Calculated properties

Formula & Symmetry & System & Functional & Remark & Result \\
\hline
surface-hydroxylated m-ZrO$_{2}$($\bar{1}$11) (4.5 OH_br/nm²) & - & C atom (in C2H5S; bonded to 3 H and C) of the adsorbed product of the step OH* + EtSH → SEt* + H2O, at a coverage of 0.75/nm² & r2SCAN ΔSCF on r2SCAN+rVV10 geometries & its lab check passed, but had no case like this; the product may have lower forms & C 1s core ionization energy (relative to the vacuum level of the surface with no adsorbate, calibrated using one experimental peak) 289.22 eV \\
InP & - & point defect P$_{\mathrm{i}}$, charge 0, spin 1/2, about Cs symmetry, nucleus: In with 4 P at 2.52 to 2.57 Å, 4.12 Å from the atom with the most spin & PBEsol on HSE06 geometries & the isotropic part lacks core polarization & isotropic hyperfine coupling constant a$_{iso}$ for ¹¹⁵In -39.0 MHz; anisotropic ¹¹⁵In hyperfine interaction constant b (A∥ = a + 2b) -1.63 MHz \\
clean Si(001)-2×1 at an in-plane strain of −3.0% & - & reaction SiH2Cl2(g) → SiHCl2* + H* (dissociative adsorption) at the two atoms of one dimer (bare Si and bare Si), lateral cell area of 2.22 nm² & r2SCAN+rVV10 & not checked against measurements & adsorption energy of the reactant before it reacts (negative values mean binding) -0.46 eV; reaction energy from separated reactants to product -2.33 eV \\
Al occupying one Hf lattice site in an orthorhombic-phase Hf$_{0.5}$Zr$_{0.5}$O$_{2}$ stack with TiN(111) top and bottom electrodes and excess O at an areal density of 5.6 nm⁻² & - & sheet concentration 6.3×10¹³/cm², in orthorhombic Hf$_{0.5}$Zr$_{0.5}$O$_{2}$ at a position bonded to 7 oxygen atoms, 3.1 Å off the electrode's outermost atomic layer at interface 1 & HSE06 & one site in one model; run without spin; only its sign was checked against measurements & shift of the metal/oxide barrier for electrons (positive toward higher effective work function) 0.18 eV \\
a-InGaZnO$_{4}$ model prepared by cooling at 270 K/ps & - & O atom (bonded to 3 Ga at 1.80 to 1.99 Å), quenched structure 7, no defects & r2SCAN & such values missed their lab check; a learned potential made the glass & electric quadrupole coupling constant C_Q of the O-17 nucleus 4.50 MHz; asymmetry η$_{Q}$ of the quadrupole coupling tensor 0.41 \\
pristine Mo(110) & - & reaction PhPO3H2 → C6H6O3P* + H* (by C-H scission; PhPO3H2 = phenylphosphonic acid), slab cell with a surface area of 1.12 nm² & RPBE//r2SCAN+rVV10 & not checked against measurements & ΔE$_{rxn}$ (separated reactants → adsorbed products) -1.51 eV \\
reaction WCl5(g) + 9/2 SiH2I2(g) → WSi2(s) + 5/2 SiCl2(g) + 9 HI(g) & - & - & optB88-vdW//rev-vdW-DF2 & this method missed its lab check, putting depositions too far uphill & electronic energy change of the reaction, ΔE 5.66 eV; free energy change of the reaction at 200 °C, 1 bar of each gas 1.52 eV; free energy change of the reaction at 300 °C, 1 bar of each gas 0.77 eV; free energy change of the reaction at 400 °C, 1 bar of each gas 0.01 eV \\
Ge & - & H$_{\mathrm{i}}$-O$_{\mathrm{i}}$ associate, most stable geometry for each charge state & HSE06 & - & lowest eigenvalue of the elastic dipole tensor in charge state +1, with the Fermi level at the VBM (positive for lattice expansion) 4.3 eV; intermediate principal component of the defect elastic dipole in charge state +1, Fermi energy at the valence-band maximum, positive for a defect that expands the host 5.1 eV; largest principal value of the elastic dipole tensor in charge state +1 with the Fermi level at the VBM (positive for lattice expansion) 16.8 eV \\
Ni diffusion along the Σ9 (114)[1-10] symmetric tilt grain boundary in bcc W & - & - & PBEsol & the same calculation in r2SCAN missed its lab check & Q = E$_{f}$ + E$_{m}$ along [1$\bar{1}$0] (E$_{f}$ = 0 if no defect must form) 1.90 eV \\
indium gallium oxide (amorphous, 2 In per 1 Ga) & - & In atom (neighbours O at 2.08, 2.12, 2.13, 2.27, 2.34 and 2.38 Å; H at 2.12 Å; nearest metal Ga at 3.07 Å; 2.12 Å from the defect) at interstitial H (charge 0; as H on metal; nearest metals In at 2.1 Å, Ga at 2.7 Å, In at 2.8 Å, In at 3.2 Å and Ga at 3.2 Å) & HSE06 on r2SCAN geometries & a learned potential made the glass; the structure isn't a minimum in HSE06; this method's Ga and In couplings were 30 to 70% too small in two measured radicals; the isotropic part lacks core polarization; this form is never the stable one in HSE06 & ¹¹⁵In isotropic hyperfine coupling constant -176 MHz; ¹¹⁵In hyperfine interaction along the principal axis of weakest coupling -151 MHz; ¹¹⁵In A-tensor principal value (middle by absolute value) -187 MHz; principal ¹¹⁵In hyperfine coupling constant of greatest magnitude -191 MHz \\
bare TiN(100) & - & reaction Ru(EtCp)2 → C14H17Ru* + H* (by C-H scission, on the surface's metal atoms; Ru(EtCp)2 = bis(ethylcyclopentadienyl)ruthenium) at a full inhibitor layer of butanethiol (bound by BuSH → C4H9S* + ½ H2; 5.6 per nm²), 1.78 nm² cell, gas at 10 Pa & transition-state theory on optB88-vdW//r2SCAN+rVV10 & not checked against measurements; from a constrained structure, not a true saddle; the inhibitors move aside, over an unknown barrier; the reference layer relaxed to a lower form; with estimated vibrations & log10 of the fraction of impinging molecules that react at 250 °C -38.2 \\
quartz (SiO$_{2}$) & #154 & As$_{\mathrm{Si}}$-B$_{\mathrm{Si}}$ associate, charge 0, C1 symmetry, local vibrational mode: the highest of 3, in a phonon gap & PBEsol at r2SCAN's lattice & its lab check passed, but had no case like this; the structure may be metastable in r2SCAN & harmonic vibrational frequency 926 cm^-1 \\
(111)-oriented CoSi$_{2}$ with a bare surface ending in the atomic planes Si, Co, Si & - & reacted H2Se (split into HSe (on Co and Si) and H (on Co)), at a coverage of 0.91/nm² & r2SCAN on r2SCAN+rVV10 geometries & other products may be lower & post-adsorption work function φ 4.90 eV \\
α-Al$_{2}$O$_{3}$ & #167 & C$_{\mathrm{Al}}$-Mg$_{\mathrm{Al}}$ associate, C1 geometry, q = 0 & RPBE at r2SCAN's lattice & - & mean separation of the defect's carbon atom from 3 neighbouring oxygen atoms 1.303 angstrom \\
indium zinc oxide (amorphous, 1 In per 1 Zn) & - & In atom (bonded to 5 O at 2.04 to 2.32 Å), quenched structure 1, no defects & LAK on r2SCAN geometries & such values missed their lab check, which had only other elements; a learned potential made the glass & ¹¹⁵In NQCC (C_Q) -208 MHz \\
AlN & - & H$_{\mathrm{i}}$-N$_{\mathrm{i}}$ associate, charge +1, spin 1/2, about C1 symmetry, nucleus: Al with 4 N at 1.83 to 1.90 Å, 2.66 Å from the atom with the most spin & PBEsol on HSE06 geometries & the isotropic part lacks core polarization & isotropic ²⁷Al HFCC 39.3 MHz; ²⁷Al anisotropic hyperfine constant b (A∥ = a + 2b) 5.86 MHz \\
tetragonal (P42/nmc) ZrO2 with La on 6.25% of the cation sites and V on 6.25% of the cation sites & - & stress-free, one quasi-random Zr28La2V2O64 cell & PBEsol & not checked against measurements & shortest lattice parameter of the pseudocubic cell 5.099 angstrom; middle pseudocubic lattice parameter 5.134 angstrom; pseudocubic long-axis length 5.201 angstrom \\
adlayer of CN on Al-terminated γ-TiAl(110) & - & lateral cell area: 1.37 nm² & rev-vdW-DF2 & not checked against measurements; the surface itself rearranges; lies above a mixture of thinner and denser layers in rev-vdW-DF2 & coverage-dependent average formation energy per adsorbate, θ = 5.8 nm⁻², relative to CH$_{4}$, NH$_{3}$ and H$_{2}$ in the gas phase 1.40 eV; coverage-dependent average formation energy per adsorbate, θ = 7.3 nm⁻², relative to CH$_{4}$, NH$_{3}$ and H$_{2}$ in the gas phase 1.42 eV \\
gaseous SiH3(CF3)⁺ & - & doublet, cation of: (trifluoromethyl)silane & ωB97X-D3(BJ) & the ion is at best metastable & Hirshfeld charge q(Si) 0.58 e; Hirshfeld charge on each H atom 0.01 e; Hirshfeld charge q(CF₃) 0.40 e; Hirshfeld spin density on Si 0.25; Hirshfeld spin population on each H atom 0.02; CF3 Hirshfeld spin population 0.70 \\
C40 NbSi$_{2}$ & #180 & - & PBEsol & not checked against measurements & ρλ along the a axis at constant λ 19.8 ×10⁻¹⁶ Ω m²; ρλ along the c axis at constant λ 18.9 ×10⁻¹⁶ Ω m²; direction-averaged ρ₀λ product (constant mean free path approximation) 19.5 ×10⁻¹⁶ Ω m² \\
surface reaction SiF$_{2}$I$_{2}$* → SiF$_{2}$I* + I* on the Si-terminated PtSi(011) surface (axes b < a < c) & - & - & rev-vdW-DF2 & not checked against measurements & reaction energy for separately adsorbed reactants and products -1.52 eV \\
GaN (0001) face bearing H$_{2}$O on one in four first-layer Ga atoms and OH on all the others, once it has adsorbed 1.9 HF/nm² & - & reaction HF(g) → HF(surface, split or whole), A = 1.05 nm² per surface cell & RPBE//r2SCAN+rVV10 & not checked against measurements; the polar slab has an unscreened field; the starting surface has a lower form & average reaction energy from zero to this coverage -0.77 eV; mean energy of reaction for raising the coverage from 1.0 per nm² to this value -0.72 eV \\
a-HfO$_{2}$ surface covered with fluorine at 6.7 atoms/nm² & - & inhibitor layer of (dimethylamino)trimethylsilane (bound by SiMe3(NMe2) + F* → C2H6N* + SiC3H9F), 1.19 nm² surface unit cell, packing density 0.8 molecules/nm² & r2SCAN+rVV10 & one patch of a glass that a learned potential made; the slab has a lower form; this layer may not form & mean d_N-Hf at the adsorbate-surface interface 2.32 angstrom; mean Bader (QTAIM) charge of a molecule's largest adsorbed fragment -0.61 e; inhibitor-induced change in the dipole moment of the cell, relative to the uninhibited surface, positive if its positive end points away from the surface 0.29 e Å \\
aqueous cleavage of the Si-F bond of Si(OSiH3)(OH)2-F (a cluster model of fluorinated SiO2) by acid hydrolysis with H3O⁺ & - & 3 added explicit waters, c(etchant) = 1 mol/L, along the associative path & ωB97M-V/C-PCM//B3LYP-D4 & this method missed its lab check; probably too high, as the hydronium must stay beside the bond & Gibbs free energy of the product complex relative to the separated reactants at 25 °C 67.0 kJ/mol \\